Computed values

Calculations on the reaction O-H* + HfCl4 → O-HfCl3* + HCl at a full inhibitor layer of aniline (bound by aniline + OH* → C6H6N* + H2O; 4.2 per nm²), less one molecule per cell, on amorphous HfO2 film surface with an areal OH density of 6.7/nm² (1.19 nm² periodic slab, gas held at 10 Pa) with transition-state theory on HSE06-D3(BJ)//r²SCAN+rVV10 (remark: not checked against measurements; from a constrained structure, not a true saddle; one patch of a glass that a learned potential made; the top may be a constrained point on the way into the layer; with estimated vibrations) yield a log10 of the reaction probability per collision (250 °C) of -0.1.

Calculations on the reaction [C3H7O]* + MoO2Cl2 → Cl* + [C3H7O]MoO2Cl at a full inhibitor layer of isopropanol (bound by iPrOH → C3H7O* + ½ H2; 5.0 per nm²) on bare TiN(100) (1.78 nm² cell) with r²SCAN+rVV10 (remark: not checked against measurements; from a constrained structure, not a true saddle; the products lie above the transition state; the top may be a constrained point on the way into the layer) yield a transition-state energy (relative to the separated reactants) of -0.07 eV.

With optB88-vdW//r²SCAN+rVV10, we obtain for the reaction Ru(EtCp)2 → C14H17Ru* + H* (by C-H scission; Ru(EtCp)2 = bis(ethylcyclopentadienyl)ruthenium) at a full inhibitor layer of (dimethylamino)dimethyl(3,3,3-trifluoropropyl)silane (bound by SiMe2(C2H4CF3)(NMe2) → SiC7H15NF3* + ½ H2; 1.9 per nm²), less one molecule per cell, on bare Ru(0001) slab (slab cell with a surface area of 1.57 nm²) (remark: not checked against measurements; an unconfirmed saddle) a transition-state energy (relative to the separated reactants) of -0.89 eV, an activation barrier (from the adsorbed state) of 0.69 eV and a shift of the transition-state energy by the inhibitor (inhibited less uninhibited surface, each at its best site) of 0.79 eV.

With transition-state theory on r²SCAN+rVV10, we obtain for the reaction O-H* + Mo(MeCp)(CO)2(NO) → O-Mo(CO)2(NO)* + MeCpH (Mo(MeCp)(CO)2(NO) = dicarbonyl(methylcyclopentadienyl)(nitrosyl)molybdenum) at a full inhibitor layer of bis(dimethylamino)dimethylsilane (bound by SiMe2(NMe2)2 + H* → SiC4H12N* + C2H7N; 2.1 per nm²) on amorphous SiO2 film surface with an areal OH density of 4.1/nm² (1.45 nm² periodic slab, gas held at 10 Pa) (remark: not checked against measurements; one patch of a glass that a learned potential made; the slab has a lower form; with estimated vibrations) a Arrhenius activation energy of desorption of the gaseous product (250 °C) of 0.55 eV, a log10 of the prefactor of desorption of the gaseous product in s⁻¹ (250 °C) of 17.6 and a log10 of the rate constant of desorption of the gaseous product in s⁻¹ (250 °C) of 12.3.